## CeNi4Si in Cmmm, #65, under biaxial strain of +0.75% in the (001) plane
SevenNet-l3i5 (machine-learned potential) results
volume: 13.9 Å^3/atom

## ScGaAl2N4 in P-42m, #111, under 5 GPa
PET-MAD-S 1.6 (machine-learned potential) results
volume: 11.3 Å^3/atom